Computed values

Within HSE06, BaPt3P in P4mm (remark: doubtful: it relaxed to a cell whose proportions differ from the given one's by over 8%) is found to have an enthalpy of formation of -0.89 eV atom⁻¹.
Within r2SCAN+rVV10, NbVAl in Imma (remark: doubtful: it includes the strain energy of another functional's geometry) is found to have an enthalpy of formation of -0.25 eV atom⁻¹.
Within PBEsol, Ba2PdH4 in I4/mmm is found to have an enthalpy of formation of -0.55 eV atom⁻¹.
CaLaPdAu in Amm2 was studied in PBEsol, where its enthalpy of formation equals -0.77 eV atom⁻¹.
Within MACE-MPA-0 (machine-learned potential), Sr2NiCu in R3m is found to have an enthalpy of formation of -0.10 eV atom⁻¹.
Fe8SbAs2P in Imm2 was studied in SCAN+rVV10 (remark: doubtful), where its enthalpy of formation equals -0.06 eV atom⁻¹.
MgLaCu2 in P63/mmc was studied in PBEsol, where its enthalpy of formation equals -0.14 eV atom⁻¹.
CdCuTeF in P4/nmm was studied in LAK, where its enthalpy of formation equals -1.03 eV atom⁻¹.
Within MACE-MPA-0 (machine-learned potential), Hf2PtPd in Amm2 is found to have an enthalpy of formation of -0.92 eV atom⁻¹.
Within AM05, Sb4GaNAs4 in I-4 is found to have an enthalpy of formation of 0.23 eV atom⁻¹.
Rb2PdF3Cl in Amm2 was studied in HSE06, where its enthalpy of formation equals -2.12 eV atom⁻¹.
AgCuGa in Cc was studied in HSE06 (remark: doubtful: it includes the strain energy of another functional's geometry), where its enthalpy of formation equals -0.02 eV atom⁻¹.
Within SevenNet-0 (machine-learned potential), CuInC4N4 in P-43m is found to have an enthalpy of formation of 0.38 eV atom⁻¹.
OsPdSb in F-43m was studied in r²SCAN, where its enthalpy of formation equals 0.31 eV atom⁻¹.
Al2B4As3Sb3 in P3m1 was studied in LDA, where its enthalpy of formation equals 0.13 eV atom⁻¹.
Within optB86b-vdW, Fr2AsOCl3F2 in Cm (remark: doubtful: it includes the strain energy of another functional's geometry) is found to have an enthalpy of formation of -1.78 eV atom⁻¹.
Zn3AlO4 in I-42m was studied in HSE06 (remark: doubtful: it includes the strain energy of another functional's geometry), where its enthalpy of formation equals -1.77 eV atom⁻¹.
Ca3As2P in P-62m was studied in HSE06, where its enthalpy of formation equals -1.21 eV atom⁻¹.
Fe2O3 in R-3c was studied in r2SCAN+rVV10 (remark: doubtful), where its enthalpy of formation equals -1.57 eV atom⁻¹. As measured, it has a formation enthalpy of -824.2 kJ/mol (α, 298 K).
Ti3MoSi2Ge2 in Pmm2 was studied in HSE06, where its enthalpy of formation equals -0.39 eV atom⁻¹.
Sr2ZnBi2 in Cmc21 was studied in r2SCAN+D3(BJ)-ATM+SOC, where its enthalpy of formation equals -0.83 eV atom⁻¹.
WRu3Cu2 in P4/mmm was studied in r²SCAN, where its enthalpy of formation equals 0.31 eV atom⁻¹.
SrAg2GaGe in Imm2 was studied in r2SCAN+SOC (remark: doubtful: it includes the strain energy of another functional's geometry), where its enthalpy of formation equals -0.34 eV atom⁻¹.
Within optB86b-vdW, CuGaGe in P4/nmm is found to have an enthalpy of formation of 0.01 eV atom⁻¹.
Within SevenNet-l3i5 (machine-learned potential), In2Al2P3Sb in Cm is found to have an enthalpy of formation of -0.34 eV atom⁻¹.
Ba2PdPtH8 in C2/m was studied in PBEsol, where its enthalpy of formation equals -0.52 eV atom⁻¹.
SrYAgSe3 in Cmcm was studied in LDA, where its enthalpy of formation equals -1.56 eV atom⁻¹.
In2AlGaP2Sb2 in Cm was studied in r²SCAN, where its enthalpy of formation equals -0.32 eV atom⁻¹.
Mo2IrNi in P4/mmm was studied in rMS-RPBEl, where its enthalpy of formation equals -0.15 eV atom⁻¹.
RbNaLiAs in R3m was studied in r²SCAN, where its enthalpy of formation equals -0.57 eV atom⁻¹.
Hf3SSe5 in R3 was studied in r2SCAN+D3(BJ)+SOC (remark: doubtful: it includes the strain energy of another functional's geometry), where its enthalpy of formation equals -1.61 eV atom⁻¹.
Ti3Ir2PdGaAl2 in Amm2 was studied in GAM (remark: doubtful: it relaxed to a cell whose proportions differ from the given one's by over 8%), where its enthalpy of formation equals -0.65 eV atom⁻¹.